Computed values

orthorhombic scandium titanium nitride (ScTi₂N₂) in Immm by DFT (r2SCAN) => spread of the superconducting gap over the Fermi surface in r2SCAN, with any correction for spin-orbit coupling 109 %, London penetration depth without defects in r2SCAN, with any correction for spin-orbit coupling 61 nm, coherence length without defects in r2SCAN, with any correction for spin-orbit coupling 86 nm, product of λ and the phonons' mean square energy in r2SCAN, with any correction for spin-orbit coupling 1069 meV², logarithmic mean energy of the phonons that couple in r2SCAN, with any correction for spin-orbit coupling 38.4 meV
orthorhombic zinc beryllium oxide (Zn₂BeO₃) in Imm2 by r²SCAN+rVV10 => lattice thermal conductivity along a at 300 K by the Boltzmann equation in r2SCAN 26.91 W/(m K), lattice thermal conductivity along b at 300 K by the Boltzmann equation in r2SCAN 23.18 W/(m K), lattice thermal conductivity along c at 300 K by the Boltzmann equation in r2SCAN 22.34 W/(m K), free path beyond which half of the heat is carried at 300 K by the Boltzmann equation in r2SCAN 77.6 nm, mean lattice thermal conductivity with one isotope of each element at 300 K by the Boltzmann equation in r2SCAN 26.54 W/(m K), share of the heat-carrying phonons' scattering that is by four-phonon collisions at 300 K by the Boltzmann equation in r2SCAN 5.9 %
AgAlSiTe4 in I-4 by r²SCAN+rVV10 => shear modulus 19 GPa, Young's modulus 49 GPa
orthorhombic lanthanum thorium telluride (LaThTe₆) in Amm2 by DFT (r2SCAN) => plasma frequency along a 6.71 eV, plasma frequency along b 6.69 eV, plasma frequency along c 0.17 eV
Li4V2F9 in P-3c1 by DFT (r2SCAN) (remark: without scattering by spins) => lattice thermal conductivity along a at 300 K by the Boltzmann equation in r2SCAN 2.65 W/(m K), lattice thermal conductivity along b at 300 K by the Boltzmann equation in r2SCAN 2.65 W/(m K), lattice thermal conductivity along c at 300 K by the Boltzmann equation in r2SCAN 2.92 W/(m K), mean lattice thermal conductivity with one isotope of each element at 300 K by the Boltzmann equation in r2SCAN 2.77 W/(m K), lattice thermal conductivity in its best direction at 300 K by the Boltzmann equation in r2SCAN 2.92 W/(m K)
In7GeIrO8 in F-43m by hybrid DFT (HSE06) => computed least direct gap 1.47 eV
triclinic copper vanadium oxide (CuV₂O₆) in P1̄ by r²SCAN+U, with HSE06's ε∞ => static dielectric constant 11.2
MgSnN2 in Pna21 by derived from AMSET without the carriers' screening of phonons (r²SCAN's bands fitted to HSE06's, with spin-orbit coupling), and from the phonons' Boltzmann equation (r²SCAN) => peak figure of merit with electrons at 300 K for the calculated lattice 0.0027
Sc5O2 in C2/c by DFT (r2SCAN) => formation energy -1.79 eV/atom
TiNb3Al2C2 in P3m1 by DFT (r2SCAN) => formation energy -0.66 eV/atom
monoclinic InSbS₄ in P2/m, gap: HSE06, wavelength: 589, thickness: 500 by r²SCAN with independent particles and HSE06's gap, at long wavelengths => long-wave refractive index by independent particles 2.61, long-wave birefringence by independent particles 0.155
tetragonal Ti₂Bi intermetallic in I4/mmm by DFT (PBEsol) => formation energy -0.19 eV/atom
SnGe2O6 in C2/c, no spin by DFT (r2SCAN) => volume 13.3 Å³/atom
wallisite (TlPbCuAs₂S₅), spin-paired calculation by r²SCANh => computed least direct gap 2.21 eV, density 5.40 g/cm³; vs experiment: TlPbCuAs2S5 (wallisite, P-1): density = 5.71 g/cm³ (calculated from X-ray cell)
Na2HgGeTe4 in I-4 by DFT (r2SCAN) => bulk modulus 21 GPa
monoclinic cesium iridium oxide (Cs₄IrO₄) in C2/m by DFT (r2SCAN) => bulk modulus 27 GPa
wurtz-stannite Cu₂HgSiSe₄ by hybrid DFT (HSE06) => computed band gap 1.05 eV
rhombohedral lithium bismuth cobalt oxide (Li₂BiCo₃O₈) in R3̄m, (112̄3) facet, spin-paired calculation by r²SCAN+U (remark: may be polar) => surface energy 1.65 J/m2
rhombohedral Pt₂Te₂Se in R3̄m by DFT (r2SCAN) => shear modulus 20 GPa, Young's modulus 51 GPa
cubic Ti₂MnBe intermetallic in Fm3̄m by DFT (r2SCAN) => net magnetic moment 0.00 μB/atom
LiAsTeO6 in P-31c by DFT (r2SCAN) => lattice thermal conductivity in its best direction at 300 K by the Boltzmann equation in r2SCAN 11.54 W/(m K)
rhombohedral CdGa₄Sb₄Se in R3m, wavelength: 940, thickness: 600, diameter: 5, bias: 1.2, gap: HSE06, bands: hse06, hole mobility: 45 by a device simulation on DFT inputs (remark: with an input set by hand) => mobility of holes in the photodiode 45.0 cm²/(V s)
tetragonal lanthanum bismuth telluride (La₂BiTe) in I4₁/amd by r²SCAN+rVV10 => net magnetic moment 0.00 μB/atom
Cu2MgSiSe2S2 in C2 by r²SCANh => computed least direct gap 2.42 eV, computed band gap with spin-orbit coupling 2.41 eV, density 4.13 g/cm³, energy above competing phases 2 meV/atom